Calculated properties

| crystal | space group | system | method | remark | energy relative to the Imm2 order with 40% unlike pairs [meV/atom] |
|---|---|---|---|---|---|
| BeHgZn3Se5 | C222 | C2 order with 40% unlike pairs | DFT (r2SCAN) | doubtful: a label or description may not fit the structure that was computed | 2.519 |
| monoclinic ordered Sc₀.₂Al₀.₄Ga₀.₄N | C2 | - | DFT (r2SCAN) | - | 3.538 |
| monoclinic ordered Cd₀.₈Zn₀.₂Se₀.₆S₀.₂Te₀.₂ | C2 | C2 ordered phase, 40% dissimilar pairs | DFT (r2SCAN) | - | -0.357 |